| Formula | Symmetry | Method | Result |
|---|---|---|---|
| gadolinium pyrosilicate | P2_1/c, No. 14 | DFT-r2SCAN | 11 component of the elastic stiffness tensor in Voigt notation 174 GPa; 12 component of the elastic stiffness tensor in Voigt notation 112 GPa; 13 component of the elastic stiffness tensor in Voigt notation 99.7 GPa; 22 component of the elastic stiffness tensor in Voigt notation 263 GPa; 23 component of the elastic stiffness tensor in Voigt notation 95.6 GPa; 33 component of the elastic stiffness tensor in Voigt notation 205 GPa |
| ScTaNb4 intermetallic | P-1, No. 2 | DFT-r2SCAN | 11 component of the elastic stiffness tensor in Voigt notation 221 GPa; 12 component of the elastic stiffness tensor in Voigt notation 101 GPa; 13 component of the elastic stiffness tensor in Voigt notation 119 GPa; 22 component of the elastic stiffness tensor in Voigt notation 201 GPa; 23 component of the elastic stiffness tensor in Voigt notation 115 GPa; 33 component of the elastic stiffness tensor in Voigt notation 184 GPa |
| strontium titanate | P2_1/m, No. 11 | DFT-r2SCAN | 11 component of the elastic stiffness tensor in Voigt notation 110 GPa; 12 component of the elastic stiffness tensor in Voigt notation 69.3 GPa; 13 component of the elastic stiffness tensor in Voigt notation 49.3 GPa; 22 component of the elastic stiffness tensor in Voigt notation 177 GPa; 23 component of the elastic stiffness tensor in Voigt notation 76.5 GPa; 33 component of the elastic stiffness tensor in Voigt notation 80.5 GPa |
| La8GeBi3Te4 | R-3m, No. 166 | r2SCAN+rVV10 | 11 component of the elastic stiffness tensor in Voigt notation 97.8 GPa; 12 component of the elastic stiffness tensor in Voigt notation 30.1 GPa; 13 component of the elastic stiffness tensor in Voigt notation 43.9 GPa; 33 component of the elastic stiffness tensor in Voigt notation 79.8 GPa; 44 component of the elastic stiffness tensor in Voigt notation 48.0 GPa; 14 component of the elastic stiffness tensor in Voigt notation -20.8 GPa |
| Y4PtAu3 intermetallic | Pmm2, No. 25 | DFT-r2SCAN | 44 component of the elastic stiffness tensor in Voigt notation 34.3 GPa; 55 component of the elastic stiffness tensor in Voigt notation 9.2 GPa; 66 component of the elastic stiffness tensor in Voigt notation 45.7 GPa |
| SrMgRhCu intermetallic | R3m, No. 160 | DFT-r2SCAN | 11 component of the elastic stiffness tensor in Voigt notation 111 GPa; 12 component of the elastic stiffness tensor in Voigt notation 49.4 GPa; 13 component of the elastic stiffness tensor in Voigt notation 18.3 GPa; 33 component of the elastic stiffness tensor in Voigt notation 78.1 GPa; 44 component of the elastic stiffness tensor in Voigt notation 15.3 GPa; 14 component of the elastic stiffness tensor in Voigt notation -1.2 GPa |
| C5H6N2NiO6 | P-1, No. 2 | r2SCAN+U+rVV10 | 24 component of the elastic stiffness tensor in Voigt notation -12.1 GPa; 25 component of the elastic stiffness tensor in Voigt notation -10.3 GPa; 26 component of the elastic stiffness tensor in Voigt notation 2.8 GPa; 34 component of the elastic stiffness tensor in Voigt notation -59.5 GPa; 35 component of the elastic stiffness tensor in Voigt notation -25.2 GPa; 36 component of the elastic stiffness tensor in Voigt notation 5.5 GPa |
| aluminum chromium sulfide Al2CrS4 | I-4, No. 82 | DFT-r2SCAN | 16 component of the elastic stiffness tensor in Voigt notation -3.9 GPa |
| AsP | R-3m, No. 166 | r2SCAN+rVV10 | 11 component of the elastic stiffness tensor in Voigt notation 160 GPa; 12 component of the elastic stiffness tensor in Voigt notation 32.7 GPa; 13 component of the elastic stiffness tensor in Voigt notation 18.3 GPa; 33 component of the elastic stiffness tensor in Voigt notation 26.6 GPa; 44 component of the elastic stiffness tensor in Voigt notation 13.2 GPa; 14 component of the elastic stiffness tensor in Voigt notation 8.8 GPa |
| sodium indium sulfide NaIn3S5 | Pbam, No. 55 | DFT-r2SCAN | 11 component of the elastic stiffness tensor in Voigt notation 95.6 GPa; 12 component of the elastic stiffness tensor in Voigt notation 41.9 GPa; 13 component of the elastic stiffness tensor in Voigt notation 30.6 GPa; 22 component of the elastic stiffness tensor in Voigt notation 83.4 GPa; 23 component of the elastic stiffness tensor in Voigt notation 36.3 GPa; 33 component of the elastic stiffness tensor in Voigt notation 122 GPa |
| cesium copper plutonium sulfide CsCuPuS3 | Cmcm, No. 63 | r2SCAN+rVV10 | 11 component of the elastic stiffness tensor in Voigt notation 90.1 GPa; 12 component of the elastic stiffness tensor in Voigt notation 20.3 GPa; 13 component of the elastic stiffness tensor in Voigt notation 13.4 GPa; 22 component of the elastic stiffness tensor in Voigt notation 47.0 GPa; 23 component of the elastic stiffness tensor in Voigt notation 18.4 GPa; 33 component of the elastic stiffness tensor in Voigt notation 116 GPa |
| C4H6ON2S2 | P-1 | r2SCAN+rVV10 | 24 component of the elastic stiffness tensor in Voigt notation -0.9 GPa; 25 component of the elastic stiffness tensor in Voigt notation 0.2 GPa; 26 component of the elastic stiffness tensor in Voigt notation -0.3 GPa; 34 component of the elastic stiffness tensor in Voigt notation 2.1 GPa; 35 component of the elastic stiffness tensor in Voigt notation 2.7 GPa; 36 component of the elastic stiffness tensor in Voigt notation -1.1 GPa |